Simulation summary

| formula | case | functional | remark | C_Q (e²qQ/h) of ¹¹⁵In [MHz] | quadrupole asymmetry parameter η |
|---|---|---|---|---|---|
| a-InGaZnO4 (cooling rate 3 K/ps) | In atom (bonded to 5 O at 2.03 to 2.27 Å), defect-free, quenched sample 3 | DFT-r2SCAN | such values missed their lab check, which had only other elements; a learned potential made the glass | -319 | 0.28 |